tetragonal MnFePt₃Ni₃ [P4̄m2, #115]
functional: DFT (PBEsol)
density ρ: 14.25 g/cc
mean nearest-neighbor separation: 2.591 Å
lattice parameter along the a axis: 3.689 Å
length of lattice vector c: 7.464 Å
avg. NN distance at the Pt site (12 neighbors): 2.627 Å

cubic Tl₃VSe₄ [I4̄3m, #217], (001) biaxial strain, ε = -3%
functional: DFT (PBEsol)
density ρ: 7.571 g/cc
mean nearest-neighbor separation: 2.576 Å
shortest center-to-vertex distance in the Se coordination polyhedron: 2.271 Å
d_max from Se to its first coordination shell: 2.271 Å
relative change in the (001) interplanar spacing: 2.099 %

hexagonal LuAlO₃ (LuAP) [P6₃/mmc, #194]
functional: DFT (PBEsol)
density ρ: 7.373 g/cc
mean nearest-neighbor separation: 1.926 Å
lattice parameter along the a axis: 3.366 Å
length of lattice vector c: 11.47 Å
avg. NN distance at the Lu site (6 neighbors): 2.205 Å
experiment: a = 3.614, c = 10.5 Å; LuAlO3 (perovskite, Pnma): density = 8.34 g/cm³ (single crystal)

tetragonal ZnGe₂Sn₃O₆ [P4mm, #99]
functional: rev-vdW-DF2
density ρ: 5.547 g/cc
mean nearest-neighbor separation: 2.132 Å
lattice parameter along the a axis: 3.789 Å
length of lattice vector c: 13.82 Å
avg. NN distance at the Zn site (4 neighbors): 1.985 Å

trigonal CoAuCu [P3m1, #156]
functional: DFT (PBE)
density ρ: 12.66 g/cc
mean nearest-neighbor separation: 2.588 Å
lattice parameter along the a axis: 2.733 Å
length of lattice vector c: 12.96 Å
avg. NN distance at the Au site (12 neighbors): 2.744 Å

LaNbO4 [Cmmm]
functional: DFT (PBEsol)
density ρ: 5.638 g/cc
mean nearest-neighbor separation: 2.042 Å
lattice parameter along the a axis: 7.216 Å
length of lattice vector b: 7.381 Å
length of lattice vector c: 3.271 Å
avg. NN distance at the La site (6 neighbors): 2.375 Å
experiment: LaNbO4 (monoclinic, C2/c): density = 5.906 g/cm³ (powder, X-ray density, XRD unit cell)

tetragonal ScAsO₄ (scandium arsenate) [I4̄, #82]
functional: DFT (PBE)
density ρ: 2.203 g/cc
mean nearest-neighbor separation: 1.751 Å
lattice parameter along the a axis: 5.761 Å
length of lattice vector c: 8.353 Å
avg. NN distance at the Sc site (4 neighbors): 1.972 Å

Ge2Sc2STe4 [Cm]
functional: DFT (PBE)
density ρ: 5.174 g/cc
mean nearest-neighbor separation: 2.750 Å
lattice parameter along the a axis: 13.04 Å
length of lattice vector b: 5.854 Å
length of lattice vector c: 9.109 Å
β (conventional cell): 134.1 °

hexagonal MgNiAsCl [P6̄m2, #187]
functional: DFT (PBEsol)
density ρ: 3.902 g/cc
mean nearest-neighbor separation: 2.469 Å
lattice parameter along the a axis: 4.387 Å
length of lattice vector c: 4.938 Å
average first-shell bond length around the Ni site: 2.469 Å

orthorhombic CuGaZn [Pmmm, #47]
functional: DFT (PBEsol)
density ρ: 7.018 g/cc
mean nearest-neighbor separation: 2.485 Å
lattice parameter along the a axis: 2.660 Å
length of lattice vector b: 4.184 Å
length of lattice vector c: 4.224 Å
avg. NN distance at the Zn site (4 neighbors): 2.496 Å

trigonal In₈MoSSe₆ [P3m1, #156]
functional: r²SCAN+rVV10
density ρ: 5.647 g/cc
mean nearest-neighbor separation: 2.621 Å
lattice parameter along the a axis: 3.967 Å
length of lattice vector c: 32.81 Å
avg. NN distance at the Mo site (3 neighbors): 2.462 Å

tetragonal CuSe (copper(II) selenide) [P4/nmm, #129]
functional: r²SCAN+D3(BJ)
density ρ: 6.358 g/cc
mean nearest-neighbor separation: 2.407 Å
lattice parameter along the a axis: 3.737 Å
length of lattice vector c: 5.331 Å
shortest interatomic distance involving Cu: 2.407 Å
experiment: CuSe (klockmannite, P63/mmc): density = 6.121 g/cm³

cubic ThPt₂ [Fd3̄m, #227]
functional: r2SCAN meta-GGA
density ρ: 17.41 g/cc
mean nearest-neighbor separation: 2.917 Å
lattice parameter along the a axis: 7.800 Å
avg. NN distance at the Pt site (6 neighbors): 2.758 Å

PdTe2 [Pbca], at 1 GPa
functional: DFT (PBEsol)
density ρ: 8.545 g/cc
mean nearest-neighbor separation: 2.697 Å
shortest interatomic distance involving Pd: 2.697 Å
experiment: PdTe2 (CdI2 type, P-3m1) at ambient pressure: density = 8.29 g/cm³ (polycrystal)

PbAlSiH [P3m1]
functional: rVV10
density ρ: 5.580 g/cc
mean nearest-neighbor separation: 2.117 Å
lattice parameter along the a axis: 4.190 Å
length of lattice vector c: 5.153 Å
avg. NN distance at the Pb site (3 neighbors): 2.559 Å

cubic LiReO₄ (lithium perrhenate) [Fd3̄m, #227]
functional: DFT (PBE)
density ρ: 4.979 g/cc
mean nearest-neighbor separation: 1.798 Å
lattice parameter along the a axis: 8.820 Å
avg. NN distance at the Li site (8 neighbors): 2.883 Å
experiment: LiReO4 (phase not stated): density = 4.61 g/cm³